Calculations on Li2CoV3O10 in Pm with PBE+U yield a total magnetic moment per atom of 0.25 μB/atom. With DFT (PBEsol), we obtain for HfCrSb2 in P-3m1 (+2% biaxial strain in the (0001) plane) a strain perpendicular to the (0001) plane of -2.696 %. With WC, we obtain for Pt4GeSi in C2/m, no. 12 (external pressure of 6 GPa) a density of states N(E) averaged over approximately E_F ± 0.2 eV of 0.246 states/eV per atom. With DFT (PBE), we obtain for MnP-type FeAs in Pnma, no. 62 (external pressure of 5 GPa) a total magnetic moment per atom of 0.00 μB/atom. Calculations on Na2S3 in Cmc2_1, no. 36 with DFT (PBE) (remark: doubtful) yield a hole effective mass (harmonic mean over directions) of 1.527 mₑ. Calculations on Hf2GeSiO8 in I-4, no. 82 (external pressure of 3 GPa) with MACE-MPA-0 (machine-learned potential) yield an average volume per atom of 10.1 Å³/atom. With SevenNet-l3i5 (machine-learned potential), we obtain for SnHf2SiO8 in Pmmn, no. 59 a formation energy per atom of -2.73 eV atom⁻¹. With DFT (PBE), we obtain for K2SbNbO6 in P4/mmm a min. optical phonon freq. at Γ (imag. as negative) of -233.9 cm^-1. Calculations on Co3Pd2Ni2 in R3m, no. 160 (-0.8% equibiaxial strain in (0001)) with EAM (force field) yield an elastic strain energy of 1.500 meV atom⁻¹ and a mean in-plane stress σ_∥ (positive = tensile) of -2.486 GPa. With r2SCAN meta-GGA, we obtain for Sn2TeS in P4/mmm, no. 123 an average volume per atom of 28.7 Å³/atom. With DFT (PBE), we obtain for Sc5InN6 in P2/m an a-axis length of 5.567 angstrom, a b of 3.219 angstrom, a c of 7.863 angstrom, a ρ of 4.993 g/cc, a mean distance to the closest neighbouring atom of 2.246 angstrom and a lattice angle β of the conventional cell of 90.29 °. Calculations on NaLiTe in P4/nmm with DFT (PBE) yield a bulk modulus K of 24 GPa.